{"formula": "SrTa4O11", "sg": "P6322", "case": "Mn substituting for Ta (site 2 of 2), 1 in 8", "xc": "HSE06", "calculated max. energy gap near E_F [eV]": 1.693, "calculated ε(lowest unoccupied) − ε(highest occupied) [eV]": 1.119, "net magnetic moment of the simulation cell (spin only) [μ_B]": 2, "largest local spin magnetic moment μ_spin [μ_B]": 2.220}
{"formula": "GaNi8Y3", "sg": "Cm, no. 8", "xc": "r²SCAN", "lattice parameter along the a axis [angstrom]": 8.594, "b-axis length [angstrom]": 4.962, "unit-cell edge length c [angstrom]": 8.565}